Calculated properties

Formula  Theory  Remark  Result
zinc-blende BeTe(111)B grown on tetragonal BaS₃(101)  r2SCAN+rVV10  -  work of separation 0.721 J/m²; shortest distance across 2.01 Å; interface dipole 1.98 eV
orthorhombic La₃TaO₇(110) grown on rhombohedral KTbS₂(0001)  r2SCAN+rVV10  -  work of separation 1.71 J/m²; shortest distance across 2.56 Å; interface dipole 2.55 eV
tetragonal AlInAs₂(001) [zincblende (100)] grown on monoclinic GaTe(201̄)  r2SCAN+rVV10  -  work of separation 0.218 J/m²; shortest distance across 3.34 Å; interface dipole 0.379 eV
cubic CdS(110) grown on orthorhombic RuSb₂(010)  r2SCAN+rVV10  -  work of separation 0.953 J/m²; shortest distance across 2.59 Å; interface dipole 0.195 eV
Pm-3m MgPd(100) on P4mm BaTiO3(100)  r2SCAN+rVV10  this method failed a lab check: work of separation  work of separation 1.55 J/m²
Fm-3m LuS(100) on I4/mcm CuAl2(101)  r2SCAN+rVV10  -  work of separation 1.52 J/m²; shortest distance across 2.69 Å; contact potential -2.28 eV
fcc Al(100) grown on cubic Ag₃PO₄(100)  r2SCAN+rVV10  this method failed a lab check: work of separation  work of separation 2.36 J/m²
P-31c Ti6O(0001) on P6322 BaAl2O4(0001)  r2SCAN+rVV10  this method failed a lab check: work of separation  work of separation 2.39 J/m²
P-3m1 Ge2As2Te5(0001) on F-43m CdS(111)A  r2SCAN+rVV10  -  work of separation 0.397 J/m²; shortest distance across 3.16 Å; interface dipole -0.496 eV
tetragonal Ni₃P(110) grown on trirutile MgSb₂O₆(100)  r2SCAN+rVV10  this method failed a lab check: work of separation  work of separation 1.25 J/m²
α-Mg₃Sb₂(0001) grown on cubic Si(100), lattice match 2  r2SCAN+rVV10  -  work of separation 1.26 J/m²; shortest distance across 2.63 Å; interface dipole -1.53 eV
F-43m BeS(110) on Pnnm RuAs2(010), fit 2  r2SCAN+rVV10  -  work of separation 0.312 J/m²; shortest distance across 2.21 Å; interface dipole -0.285 eV
TaN(101̄0) [P6̄m2] grown on cubic RbF(100)  r2SCAN+rVV10  this method failed a lab check: work of separation  work of separation 0.374 J/m²
cubic Si(100) grown on cubic Ag₃PO₄(100)  r2SCAN+rVV10  -  work of separation 2.65 J/m²; shortest distance across 1.70 Å; interface dipole -0.289 eV
C49 ZrSi₂(001) grown on orthorhombic YCuS₂(101), lattice match 2  r2SCAN+rVV10  this method failed a lab check: work of separation  work of separation 1.35 J/m²
cubic NdB₆(111) grown on fcc Cu(111), lattice match 2  r2SCAN+rVV10  -  work of separation 2.25 J/m²; shortest distance across 2.05 Å; contact potential -0.747 eV